Simulation summary

collision-limit rate theory on ωB97M-V//ωB97X-D3(BJ) run on the gas-phase ligand exchange Ta(CH3)Cl4 + Al(CH3)3 → Ta(CH3)2Cl3 + Al(CH3)2Cl (remark: not checked against measurements; no saddle was found, and the real rate may be far lower) finished: upper bound on log10(k∞/cm³ molecule⁻¹ s⁻¹) at 100 °C = -9.5, upper bound on log10(k∞/cm³ molecule⁻¹ s⁻¹) at 200 °C = -9.5, upper bound on log10(k∞/cm³ molecule⁻¹ s⁻¹) at 300 °C = -9.4, upper bound on log10(k∞/cm³ molecule⁻¹ s⁻¹) at 400 °C = -9.4
collision-limit rate theory on PW6B95-D3(BJ)//ωB97X-D3(BJ) run on ligand redistribution HfH(CH3O)3(g) + BH3(g) → HfH2(CH3O)2(g) + BH2OCH3(g) (remark: not checked against measurements; no saddle was found, and the real rate may be far lower; the pair may be trapped as a complex) finished: upper bound on log10(k∞/cm³ molecule⁻¹ s⁻¹) at 100 °C = -11.7, upper bound on log10(k∞/cm³ molecule⁻¹ s⁻¹) at 200 °C = -10.7, upper bound on log10(k∞/cm³ molecule⁻¹ s⁻¹) at 300 °C = -10.1, upper bound on log10(k∞/cm³ molecule⁻¹ s⁻¹) at 400 °C = -9.7
collision-limit rate theory on r2SCAN-D4//ωB97X-D3(BJ) run on gas-phase protolysis Rh(acac)(cod) + HN(CH3)2 → Rh(N(CH3)2)(cod) + Hacac, Hacac: acetylacetone (enol), acac: acetylacetonate, cod: 1,5-cyclooctadiene (remark: the same calculation in ωB97M-V missed its lab check on rates; no saddle was found, and the real rate may be far lower) finished: upper bound on log10(k∞/cm³ molecule⁻¹ s⁻¹) at 100 °C = -29.2, upper bound on log10(k∞/cm³ molecule⁻¹ s⁻¹) at 200 °C = -24.7, upper bound on log10(k∞/cm³ molecule⁻¹ s⁻¹) at 300 °C = -21.8, upper bound on log10(k∞/cm³ molecule⁻¹ s⁻¹) at 400 °C = -19.7
collision theory for hard spheres 5 Å across run on the gas-phase ligand exchange Ga(CH3)F2 + Al(CH3)3 → Ga(CH3)2F + Al(CH3)2F (remark: not checked against measurements; no saddle was found, and the real rate may be far lower; the pair may be trapped as a complex) finished: upper bound on log10(k∞/cm³ molecule⁻¹ s⁻¹) at 100 °C = -9.5, upper bound on log10(k∞/cm³ molecule⁻¹ s⁻¹) at 200 °C = -9.4, upper bound on log10(k∞/cm³ molecule⁻¹ s⁻¹) at 300 °C = -9.4, upper bound on log10(k∞/cm³ molecule⁻¹ s⁻¹) at 400 °C = -9.4
collision-limit rate theory on PW6B95-D3(BJ)//ωB97X-D3(BJ) run on gas-phase ligand exchange Ni(tmeda)Cl2 + SiH3N(CH3)2 → Ni(N(CH3)2)(tmeda)Cl + SiH3Cl, tmeda: tetramethylethylenediamine (remark: not checked against measurements; no saddle was found, and the real rate may be far lower) finished: upper bound on log10(k∞/cm³ molecule⁻¹ s⁻¹) at 100 °C = -25.2, upper bound on log10(k∞/cm³ molecule⁻¹ s⁻¹) at 200 °C = -22.1, upper bound on log10(k∞/cm³ molecule⁻¹ s⁻¹) at 300 °C = -20.0, upper bound on log10(k∞/cm³ molecule⁻¹ s⁻¹) at 400 °C = -18.5
collision-limit rate theory on CCSD(T)//ωB97X-D3(BJ) run on the gas-phase protolysis Al(CH3O)F2 + CH3OH → Al(CH3O)2F + HF (remark: the same calculation in ωB97M-V missed its lab check on rates; no saddle was found, and the real rate may be far lower; the pair may be trapped as a complex) finished: upper bound on log10(k∞/cm³ molecule⁻¹ s⁻¹) at 100 °C = -16.6, upper bound on log10(k∞/cm³ molecule⁻¹ s⁻¹) at 200 °C = -15.3, upper bound on log10(k∞/cm³ molecule⁻¹ s⁻¹) at 300 °C = -14.4, upper bound on log10(k∞/cm³ molecule⁻¹ s⁻¹) at 400 °C = -13.7
collision-limit rate theory on PW6B95-D3(BJ)//ωB97X-D3(BJ) run on ligand redistribution NiCl2(g) + Ga(CH3)3(g) → Ni(CH3)Cl(g) + Ga(CH3)2Cl(g) (remark: not checked against measurements; no saddle was found, and the real rate may be far lower; the pair may be trapped as a complex) finished: upper bound on log10(k∞/cm³ molecule⁻¹ s⁻¹) at 100 °C = -9.7, upper bound on log10(k∞/cm³ molecule⁻¹ s⁻¹) at 200 °C = -9.6, upper bound on log10(k∞/cm³ molecule⁻¹ s⁻¹) at 300 °C = -9.5, upper bound on log10(k∞/cm³ molecule⁻¹ s⁻¹) at 400 °C = -9.5
collision-limit rate theory on PBE0-D3(BJ)//ωB97X-D3(BJ) run on the gas-phase abstraction Al(CH3CH(CH3)O)(CH3)2 + Cl → Al(CH3CH(CH2)O)(CH3)2 + HCl (remark: no saddle was found, and the real rate may be far lower; the pair may be trapped as a complex) finished: upper bound on log10(k∞/cm³ molecule⁻¹ s⁻¹) at 100 °C = -9.4, upper bound on log10(k∞/cm³ molecule⁻¹ s⁻¹) at 200 °C = -9.3, upper bound on log10(k∞/cm³ molecule⁻¹ s⁻¹) at 300 °C = -9.3, upper bound on log10(k∞/cm³ molecule⁻¹ s⁻¹) at 400 °C = -9.2
collision theory for hard spheres 5 Å across run on ligand redistribution IrCl3(g) + Al(C2H5)3(g) → Ir(C2H5)Cl2(g) + Al(C2H5)2Cl(g) (remark: not checked against measurements; no saddle was found, and the real rate may be far lower) finished: upper bound on log10(k∞/cm³ molecule⁻¹ s⁻¹) at 100 °C = -9.6, upper bound on log10(k∞/cm³ molecule⁻¹ s⁻¹) at 200 °C = -9.6, upper bound on log10(k∞/cm³ molecule⁻¹ s⁻¹) at 300 °C = -9.5, upper bound on log10(k∞/cm³ molecule⁻¹ s⁻¹) at 400 °C = -9.5
collision theory for hard spheres 5 Å across run on the gas-phase oxidative addition Ru(cymene) + HBr → RuH(cymene)Br, cymene: p-cymene (remark: not checked against measurements; no saddle was found, and the real rate may be far lower; needs a change of spin, so may be far slower; may be far slower at low pressure) finished: triplet-channel upper bound on log₁₀[k∞(100 °C)/(cm³ molecule⁻¹ s⁻¹)] = -9.5, triplet-channel upper bound on log₁₀[k∞(200 °C)/(cm³ molecule⁻¹ s⁻¹)] = -9.5, triplet-channel upper bound on log₁₀[k∞(300 °C)/(cm³ molecule⁻¹ s⁻¹)] = -9.5, triplet-channel upper bound on log₁₀[k∞(400 °C)/(cm³ molecule⁻¹ s⁻¹)] = -9.4
collision-limit rate theory on CCSD(T)//ωB97X-D3(BJ) run on ligand redistribution NbH3F2(g) + BH3(g) → NbH4F(g) + BH2F(g) (remark: not checked against measurements; no saddle was found, and the real rate may be far lower; one step's saddle wasn't found in DFT; the pair may be trapped as a complex) finished: upper bound on log10(k∞/cm³ molecule⁻¹ s⁻¹) at 100 °C = -19.9, upper bound on log10(k∞/cm³ molecule⁻¹ s⁻¹) at 200 °C = -17.4, upper bound on log10(k∞/cm³ molecule⁻¹ s⁻¹) at 300 °C = -15.7, upper bound on log10(k∞/cm³ molecule⁻¹ s⁻¹) at 400 °C = -14.5
collision-limit rate theory on PBE0-D3(BJ)//ωB97X-D3(BJ) run on ligand redistribution Hf(CH3)F3(g) + Al(CH3)3(g) → Hf(CH3)2F2(g) + Al(CH3)2F(g) (remark: not checked against measurements; no saddle was found, and the real rate may be far lower; the pair may be trapped as a complex) finished: upper bound on log10(k∞/cm³ molecule⁻¹ s⁻¹) at 100 °C = -12.1, upper bound on log10(k∞/cm³ molecule⁻¹ s⁻¹) at 200 °C = -11.3, upper bound on log10(k∞/cm³ molecule⁻¹ s⁻¹) at 300 °C = -10.8, upper bound on log10(k∞/cm³ molecule⁻¹ s⁻¹) at 400 °C = -10.5
collision-limit rate theory on ωB97M-V//ωB97X-D3(BJ) run on the gas-phase oxidative addition Ni(CO)3 + SiHCl3 → NiH(SiCl3)(CO)3 (remark: this method missed its lab check on rates; no saddle was found, and the real rate may be far lower; may be far slower at low pressure; the bond is only partly broken in the product) finished: upper bound on log10(k∞/cm³ molecule⁻¹ s⁻¹) at 100 °C = -10.9, upper bound on log10(k∞/cm³ molecule⁻¹ s⁻¹) at 200 °C = -11.7, upper bound on log10(k∞/cm³ molecule⁻¹ s⁻¹) at 300 °C = -12.2, upper bound on log10(k∞/cm³ molecule⁻¹ s⁻¹) at 400 °C = -12.4
collision-limit rate theory on r2SCAN-D4//ωB97X-D3(BJ) run on ligand redistribution CuI(g) + SiH(CH3)3(g) → CuH(g) + SiI(CH3)3(g) (remark: not checked against measurements; no saddle was found, and the real rate may be far lower) finished: upper bound on log10(k∞/cm³ molecule⁻¹ s⁻¹) at 100 °C = -17.6, upper bound on log10(k∞/cm³ molecule⁻¹ s⁻¹) at 200 °C = -15.9, upper bound on log10(k∞/cm³ molecule⁻¹ s⁻¹) at 300 °C = -14.8, upper bound on log10(k∞/cm³ molecule⁻¹ s⁻¹) at 400 °C = -14.1
collision-limit rate theory on PBE0-D3(BJ)//ωB97X-D3(BJ) run on the gas-phase ligand exchange ScHCl2 + BH3 → ScH2Cl + BH2Cl (remark: not checked against measurements; no saddle was found, and the real rate may be far lower; the pair may be trapped as a complex) finished: upper bound on log10(k∞/cm³ molecule⁻¹ s⁻¹) at 100 °C = -26.4, upper bound on log10(k∞/cm³ molecule⁻¹ s⁻¹) at 200 °C = -22.6, upper bound on log10(k∞/cm³ molecule⁻¹ s⁻¹) at 300 °C = -20.1, upper bound on log10(k∞/cm³ molecule⁻¹ s⁻¹) at 400 °C = -18.4
collision-limit rate theory on CCSD(T)//ωB97X-D3(BJ) run on ligand redistribution Hf(CH3O)4(g) + GeH4(g) → HfH(CH3O)3(g) + GeH3OCH3(g) (remark: not checked against measurements; no saddle was found, and the real rate may be far lower) finished: upper bound on log10(k∞/cm³ molecule⁻¹ s⁻¹) at 100 °C = -27.9, upper bound on log10(k∞/cm³ molecule⁻¹ s⁻¹) at 200 °C = -23.4, upper bound on log10(k∞/cm³ molecule⁻¹ s⁻¹) at 300 °C = -20.5, upper bound on log10(k∞/cm³ molecule⁻¹ s⁻¹) at 400 °C = -18.4